{"compound": "orthorhombic Rb2KCdCl5", "space_group": "Pmm2", "method": "r2SCAN+rVV10", "V/N [Å³ per atom]": 32.2}
{"compound": "monoclinic NaOH", "space_group": "P21/m", "method": "r2SCAN+rVV10", "formation enthalpy [eV/atom]": -1.46, "lab value": "NaOH (rhombic, Cmcm): formation enthalpy = -425 kJ/mol (298 K)"}